| compound | system | functional | isotropic ¹³C hyperfine coupling a [MHz] | axial ¹³C hyperfine coupling b (A∥ = a + 2b) [MHz] | net spin on the atom (in its Voronoi cell) [electrons] |
|---|---|---|---|---|---|
| 4H-SiC | Ti_Si–Be_Si center, 4H polytype, charge -1, spin 1/2, on the hexagonal site of Si and the quasi-cubic site of Si, about C1 symmetry, nucleus: C with 3 Si at 1.86 Å, with the most spin | PBEsol on HSE06 geometries | 47.7 | 38.8 | 0.422 |
| diamond (C) | point defect Hf_C, charge +1, spin 1/2, about Cs symmetry, nucleus: C with 4 C at 1.48 to 1.57 Å, 3.28 Å from the atom with the most spin, mean of 2 alike | PBEsol on HSE06 geometries | 10.7 | 0.63 | 0.006 |